Formula & Functional & Remark & Result \\
\hline
Σ9 (110)/(-7-78)[1-10] asymmetric tilt grain boundary in bcc W & RPBE & the same calculation in r2SCAN missed its lab check & grain boundary formation energy 2.613 J m⁻² \\
the Σ57 (871)[-111] symmetric tilt grain boundary in fcc Cu & r²SCAN & this method missed its lab check; a lower structure may exist; may depend on the cell's size & GBE 0.668 J m⁻²; ΔV/A 0.17 Å \\